Simulation summary

amorphous Al39Sn39Zn22 oxide; r²SCAN (remark: a learned potential made the glass); static dielectric constant: 11.992
amorphous Hf₂₂.₉La₁₁.₉Si₄.₇O₃₅.₁N₂₅.₄; r²SCAN (remark: a learned potential made the glass); static dielectric constant: 22.073
amorphous Sn-Ga-Hf-O (cation ratio Sn:Ga:Hf = 67:17:16); r²SCAN (remark: a learned potential made the glass); static dielectric constant: 15.386
amorphous Ti65Ga13La12Hf10 oxide; r²SCAN (remark: a learned potential made the glass); static dielectric constant: 29.139
amorphous Si₃₅.₉Ca₄.₉O₂₄.₃N₃₄.₉; r²SCAN (remark: a learned potential made the glass); static dielectric constant: 7.882
amorphous Hf₂₆.₂Si₇.₅Zr₂.₂O₄₈.₇N₁₅.₄; r²SCAN (remark: a learned potential made the glass); static dielectric constant: 17.967
amorphous Si59Al36P5 oxide; r²SCAN (remark: a learned potential made the glass); static dielectric constant: 5.361
amorphous germanium-arsenic-tellurium (34 at.% Ge, 32 at.% As and 34 at.% Te); r²SCAN (remark: a learned potential made the glass); static dielectric constant: 20.179
amorphous As14Ge11Se48Te27; r²SCAN (remark: a learned potential made the glass); static dielectric constant: 13.478
amorphous Si68Li21Y11 oxide; r²SCAN (remark: a learned potential made the glass); static dielectric constant: 6.152
amorphous Ta-Ti-La-O (cation ratio Ta:Ti:La = 47:35:18); r²SCAN (remark: a learned potential made the glass); static dielectric constant: 22.151
amorphous In48Mg24Ga20Zn8 oxide; r²SCAN (remark: a learned potential made the glass); static dielectric constant: 14.235
amorphous Al-Si-O (cation ratio Al:Si = 75:25); r²SCAN (remark: a learned potential made the glass); static dielectric constant: 7.873
amorphous Hf-doped In₂O₃ (11 cation % Hf); r²SCAN (remark: a learned potential made the glass); static dielectric constant: 17.073
amorphous Si67La33 oxynitride with 55% N; r²SCAN (remark: a learned potential made the glass); static dielectric constant: 13.507
amorphous B-Si-Y-O (cation ratio B:Si:Y = 61:23:16); r²SCAN (remark: a learned potential made the glass); static dielectric constant: 6.009
amorphous La-Al-Ta-O (cation ratio La:Al:Ta = 55:40:5); r²SCAN (remark: a learned potential made the glass); static dielectric constant: 19.403
amorphous Si82Ti12Na6 oxide; r²SCAN (remark: a learned potential made the glass); static dielectric constant: 4.920
amorphous In-Sn-Ge-Zn-O (cation ratio In:Sn:Ge:Zn = 35:27:23:15); r²SCAN (remark: a learned potential made the glass); static dielectric constant: 13.243
amorphous Ta66Ge29Nb5 oxide; r²SCAN (remark: a learned potential made the glass); static dielectric constant: 15.191
amorphous Ga₂O₃; r²SCAN (remark: a learned potential made the glass); static dielectric constant: 11.30; electronic dielectric constant ε∞: 3.55
amorphous Al₂₈.₉Si₁₁.₂B₃O₂₉.₅N₂₇.₃; r²SCAN (remark: a learned potential made the glass); static dielectric constant: 8.798
amorphous Ge5S71Se24; r²SCAN (remark: a learned potential made the glass); static dielectric constant: 5.090
amorphous Ti42Al29Hf29 oxide; r²SCAN (remark: a learned potential made the glass); static dielectric constant: 18.594